Simulation summary

| Crystal | Space group | Method | Remark | Near-Fermi-level density of states (DOS, window half-width ≈ 0.4 eV) [states/eV per atom] |
|---|---|---|---|---|
| Sr2Pd2SbAs | C2/m | r2SCAN+rVV10 | doubtful | 0.582 |